At the r²SCAN + spin-orbit coupling level, holes in Nb2SbO7F (Cmmm) shows a peak τ-scaled power factor σS²/τ at 300 K of 15 ×10¹⁰ W/(m K² s), a peak τ-scaled power factor σS²/τ at 600 K of 31 ×10¹⁰ W/(m K² s) and a peak τ-scaled power factor σS²/τ at 900 K of 43 ×10¹⁰ W/(m K² s).
At the r2SCAN meta-GGA level, V₅S₆ (P3̄1c, No. 163) shows a magnetization M of 0.2 μ_B/atom.
According to r²SCAN and r²SCAN+rVV10, CuAu-ordered InAlAs₂ (P4̄m2, No. 115) (remark: signs depend on the cell's orientation) has a Pockels coefficient r51 of 1.89 pm/V and a Pockels coefficient r13 of 1.49 pm/V.
According to r2SCAN meta-GGA, KGeON (Pca21) (at 300 K) has a lattice thermal conductivity along the a axis of 4.5 W/(m·K), a κ_lat (b axis) of 1.8 W/(m·K) and a lattice thermal conductivity along [001] of 6.0 W/(m·K).